At the r2SCAN+rVV10 level, a top Sr atom (originally bonded to 7 F) carrying 2 NH2 (the surface has 2 F fewer) on SrF2 surface with (111) orientation (1.29 nm² supercell) shows a Bader charge of the Sr atom of 1.69 e, a total Bader charge of the ligands of -1.61 e, an outward displacement of the Sr atom of 0.01 Å, a length of the Sr atom's shortest bond to the surface of 2.47 Å and a number of the Sr atom's remaining bonds to the surface of 5. At the DFT (r2SCAN) level, Sr replacing B (Sr_B) in c-BAs shows a Bader charge of the Sr atom (defect charge +1) of 1.21 e, a Bader charge of the Sr atom (defect charge 0) of 1.22 e and a Bader charge of the Sr atom (defect charge -1) of 1.22 e.